Calculated properties

TiMnPt2 (I4/mmm) | HISS | N(E) within ~0.4 eV of EF: 0.241 states/eV per atom | electron spin polarization in an energy window around EF: -11.77 % | largest on-site spin moment: 4.440 μ_B
VW2MoSi8 (P4/mmm) | PBEsol | N(E) within ~0.4 eV of EF: 0.230 states/eV per atom | GH: 181.9 GPa | Young's modulus (Voigt–Reuss–Hill average): 426.6 GPa | c11: 376.1 GPa | c12: 151.4 GPa | c13: 97.16 GPa
V-Ir-Al compound VIr3Al2 (P4/mmm, tetragonal) | AM05 | N(E) within ~0.4 eV of EF: 0.455 states/eV per atom
Hf4S5Te3 (Pm), -0.8% uniaxial strain along [100] | rVV10 | N(E) within ~0.4 eV of EF: 0.161 states/eV per atom | elastic strain energy: 0.516 meV/atom | uniaxial stress σ (positive in tension): -0.787 GPa